Compound & Symmetry & System & Method & Density of states within about 0.2 eV of the Fermi energy [states/eV per atom] \\
\hline
Cu$_{2}$Ni$_{3}$Sn$_{2}$ & R-3m & at the lattice parameters of Au$_{2}$Ni$_{3}$Sn$_{2}$ & PBEsol & 0.524 \\